Simulation summary

a-In-Ga-O (cation ratio In:Ga = 3:1), O atom (bonded to 4 In; 3.35 Å from the defect) at an O vacancy (charge +2; the missing O was bonded to 2 In and 1 Ga; nearest metals Ga at 2.1 Å, In at 2.5 Å, In at 2.7 Å, In at 3.1 Å and In at 3.2 Å) by LAK on r2SCAN geometries (remark: such values missed their lab check; a learned potential made the glass; the sign means little, as η is near 1) -> ¹⁷O quadrupolar coupling constant C_Q -1.00 MHz
a-In-Zn-O (cation ratio In:Zn = 5:1), O atom (bonded to 4 In; 3.84 Å from the defect) at an O vacancy holding one H (charge -1; as H on metal; the missing O was bonded to 4 In; nearest metals In at 1.9 Å, In at 2.0 Å, In at 2.3 Å, In at 2.9 Å and Zn at 3.7 Å) by LAK on r2SCAN geometries (remark: such values missed their lab check; a learned potential made the glass; it may ionize in a larger cell; metals trap two of the electrons, and in HSE06 such forms are almost never as stable as charge +1) -> ¹⁷O quadrupolar coupling constant C_Q -1.30 MHz
a-In–Ga–Zn–O with cation ratio In:Ga:Zn = 5:1:6, O atom (bonded to 3 In and 1 Zn; 2.71 Å from the defect) at an O vacancy (charge 0; the missing O was bonded to 2 In and 2 Zn; nearest metals In at 1.6 Å, In at 1.9 Å, Zn at 2.3 Å, Zn at 2.7 Å and Zn at 2.9 Å) by HSE06 on r2SCAN geometries (remark: such values missed their lab check; a learned potential made the glass; the sign means little, as η is near 1) -> ¹⁷O quadrupolar coupling constant C_Q 1.48 MHz
amorphous In-Ga oxide (In:Ga = 1:2), O atom (bonded to 1 In and 2 Ga at 1.82 to 2.18 Å), defect-free, quenched sample 8 by r2SCAN (remark: such values missed their lab check; a learned potential made the glass) -> ¹⁷O quadrupolar coupling constant C_Q 6.07 MHz, asymmetry ηQ of the quadrupole coupling tensor 0.15
a-In–Ga–Zn–O with cation ratio In:Ga:Zn = 10:1:1, O atom (bonded to 1 In and 3 Zn; 3.78 Å from the defect) at interstitial H (charge +1; as a hydroxyl; nearest metals In at 2.6 Å, Ga at 2.7 Å, In at 2.7 Å, In at 3.3 Å and In at 3.4 Å) by HSE06 on r2SCAN geometries (remark: such values missed their lab check; a learned potential made the glass; includes a lasting rearrangement of the glass) -> ¹⁷O quadrupolar coupling constant C_Q -1.87 MHz
a-Ga-Zn-O (cation ratio Ga:Zn = 2:1), O atom (bonded to 2 Ga and 1 Zn; 3.22 Å from the defect) at an O vacancy holding one H (charge +1; as H on metal; the missing O was bonded to 2 Ga and 1 Zn; nearest metals Ga at 1.8 Å, Zn at 2.1 Å, Ga at 2.7 Å, Ga at 3.6 Å and Ga at 3.6 Å) by LAK on r2SCAN geometries (remark: such values missed their lab check; a learned potential made the glass) -> ¹⁷O quadrupolar coupling constant C_Q 3.89 MHz
a-Ga-Zn-O (cation ratio Ga:Zn = 1:1), O atom (bonded to 1 Ga and 2 Zn; 3.22 Å from the defect) at an O vacancy holding one H (charge -1; as H on metal; the missing O was bonded to 1 Ga and 3 Zn; nearest metals Zn at 1.7 Å, Zn at 1.9 Å, Ga at 2.2 Å, Zn at 2.6 Å and Ga at 3.2 Å) by HSE06 on r2SCAN geometries (remark: such values missed their lab check; a learned potential made the glass; metals trap two of the electrons) -> ¹⁷O quadrupolar coupling constant C_Q 5.46 MHz
a-In-Zn-O (cation ratio In:Zn = 2:1), O atom (bonded to 3 In and 1 Zn at 2.10 to 2.19 Å), defect-free, quenched sample 3 by HSE06 on r2SCAN geometries (remark: such values missed their lab check; a learned potential made the glass) -> ¹⁷O quadrupolar coupling constant C_Q 3.58 MHz
a-In-Ga-O (cation ratio In:Ga = 1:1), O atom (bonded to 1 In and 2 Ga; 3.49 Å from the defect) at interstitial H (charge +1; as a hydroxyl; nearest metals Ga at 2.3 Å, Ga at 2.4 Å, Ga at 2.7 Å, Ga at 2.8 Å and In at 2.9 Å) by HSE06 on r2SCAN geometries (remark: such values missed their lab check; a learned potential made the glass) -> ¹⁷O quadrupolar coupling constant C_Q 6.25 MHz
a-Ga-Zn-O (cation ratio Ga:Zn = 5:1), O atom (bonded to 3 Ga; 3.81 Å from the defect) at interstitial H (charge -1; as H on metal; nearest metals Ga at 1.7 Å, Ga at 1.9 Å, Ga at 2.7 Å, Ga at 3.3 Å and Ga at 3.4 Å) by HSE06 on r2SCAN geometries (remark: such values missed their lab check; a learned potential made the glass; usually not the lowest form at this charge) -> ¹⁷O quadrupolar coupling constant C_Q 5.89 MHz
amorphous In-Ga-Zn oxide (In:Ga:Zn = 1:3:6), O atom (bonded to 1 Ga and 2 Zn; 2.62 Å from the defect) at an O vacancy with one H 4.2 Å away (charge -1; as H on metal; the missing O was bonded to 1 Ga and 3 Zn; the metals nearest to the vacant site are Zn at 1.4 Å, Zn at 1.4 Å, Zn at 1.6 Å, Zn at 3.4 Å and Zn at 3.4 Å) by HSE06 on r2SCAN geometries (remark: such values missed their lab check; a learned potential made the glass; metals trap two of the electrons, and in HSE06 such forms are almost never as stable as charge +1) -> ¹⁷O quadrupolar coupling constant C_Q 5.00 MHz
a-In-Zn-O (cation ratio In:Zn = 1:3), O atom (bonded to 1 In and 3 Zn; 2.41 Å from the defect) at interstitial H (charge -1; as H on metal; nearest metals Zn at 1.6 Å, Zn at 1.7 Å, In at 3.0 Å, Zn at 3.0 Å and In at 3.1 Å) by HSE06 on r2SCAN geometries (remark: such values missed their lab check; a learned potential made the glass; the structure isn't a minimum in HSE06; usually not the lowest form at this charge) -> ¹⁷O quadrupolar coupling constant C_Q -3.10 MHz